formula & symmetry & case & functional & remark & surface energy [J/m²] \\
\hline
Y$_{3}$AsS$_{2}$ & P$\bar{3}$m1 & (11$\bar{2}$0) surface plane, film thickness 5.9 Å & PBEsol & - & 1.27 \\
CoS2Cl2 & C2/m & (001) surface, 13.9 Å film & LDA & doubtful: it includes the strain energy of another functional's geometry & 0.46 \\
AlRu$_{3}$Sc$_{2}$ & Cmmm & (010) surface plane, film thickness 6.6 Å & vdW-DF3-opt2 & - & 2.18 \\
SrHSBr & P6$_{3}$mc & (11$\bar{2}$0) surface plane, film thickness 11.7 Å & HSE06 & doubtful: it includes the strain energy of another functional's geometry & 0.31 \\
Al$_{7}$Zn$_{2}$ & P$\bar{3}$1m & (10$\bar{1}$0) surface plane, film thickness 4.2 Å & HSE06 & doubtful: it includes the strain energy of another functional's geometry & 0.96 \\
CoRhMnTi & F$\bar{4}$3m & (110) surface plane, film thickness 8.4 Å & WC & doubtful: it includes the strain energy of another functional's geometry & 2.26 \\
Ni$_{5}$Rh$_{4}$ & I4/mmm & (100) surface plane, film thickness 15.5 Å & r²SCAN & - & 2.50 \\
PtFe$_{2}$Ta & I$\bar{4}$m2 & (100) surface plane, film thickness 3.7 Å & PBEsol & - & 2.90 \\